Within LDA, a neutral technetium-on-lithium antisite defect (Tc_Li) in LiCa2TcH6 in Fm-3m, #225 (40-atom supercell, elemental reference states) (remark: doubtful: it includes the strain energy of another functional's geometry) is found to have a formation energy of 2.44 eV.

KSrCaBiO5 in Imm2, #44 was studied in mBEEF (remark: doubtful: it includes the strain energy of another functional's geometry), where its ΔHf equals -2.14 eV per atom.

A neutral Al interstitial in Ti2AlSn in P4/mmm (32-atom cell, from the pure elements) was studied in PET-OMat-S (machine-learned potential), where its formation energy equals 3.07 eV.

Within PET-OMAD-S (machine-learned potential), YSc2In3Te6 in C2/m, #12 is found to have a volume of 30.1 Å³/atom.

Within HSEsol, a (001) slab of Ti4Mo3 in C2/m, #12 (10.4 Å thick layer) is found to have a calculated VBM–CBM gap of 0.00 eV.

A sheet of At in Cmce (1 layer) was studied in HSE06+D3, where its calculated VBM–CBM gap equals 1.42 eV.

Within r²SCAN, aluminum incorporated on the silicon sublattice (Al_Si) in HfSn2SiO8 in I-4m2, #119 (site fraction 1/4) is found to have a calculated largest energy gap near the Fermi level of 3.019 eV and a calculated gap between the highest occupied and lowest unoccupied levels of 0.061 eV.

A neutral Si vacancy (next to 2 Ni and 1 Si) in Sr2NiSi3 in Pmm2 (24-atom cell) was studied in r²SCAN, where its DOS within ~0.4 eV of EF equals 0.386 states/eV per atom.

A neutral arsenic-site vacancy (V_As) (site 1 of 5) in In4Ga3P2As5 in R3m, #160 (42-atom simulation cell) was studied in r²SCAN (remark: doubtful: the moment doesn't fit the electron count, so bands are partly filled on this k-mesh), where its total spin moment per cell equals 0.872 Bohr magnetons and its max. atomic spin moment ms equals 0.095 Bohr magnetons.

Within MACE-MPA-0 (machine-learned potential), Hf2PdNiSi2 in R3m, #160 is found to have a C44 of 55.39 GPa, a Hill-averaged Poisson ratio of 0.338, a polycrystalline longitudinal sound velocity of 4.955 km/s, a transverse sound velocity vt of the polycrystalline aggregate of 2.451 km/s and a Debye temperature ΘD from the average sound velocity of 317.1 K.

Within r2SCAN+SOC, TaW4Mo in P21/m is found to have a DOS within ~0.4 eV of EF of 0.371 states/eV per atom.

The (110) surface of MgScNi in P4/mmm (4.5 Å film) was studied in PBEsol+DMFT, where its max. long-lived d moment (PM state) equals 0.046 Bohr magnetons, its max. instantaneous d moment equals 0.970 Bohr magnetons and its effective mass enhancement equals 1.068.

half-Heusler TiPtGe was studied in HISS, where its calculated largest energy gap near the Fermi level equals 1.677 eV and its calculated gap between the highest occupied and lowest unoccupied levels equals 1.677 eV.

A neutral nitrogen self-interstitial (N_i) in ordered Y3Sc0.5Al0.5N4 in R-3m, #166 (48-atom supercell, elemental reference states) was studied in LAK (remark: doubtful: it includes the strain energy of another functional's geometry), where its formation energy equals 1.40 eV.

ordered Na0.5Li0.5BaNb2O6 in I4/mmm, #139 was studied in r²SCAN, where its calculated VBM–CBM gap equals 0.00 eV.

Within r2SCAN+rVV10, Sb substituting for As (site 3 of 3) in Sr2PdNi3As4 in P-4m2 (5% Sb) is found to have a DOS within ~0.4 eV of EF of 0.538 states/eV per atom.